crystal, space group, theory, mean electron effective mass [m_e]
C14H12N2O4, P-1, r2SCAN+rVV10, 5.20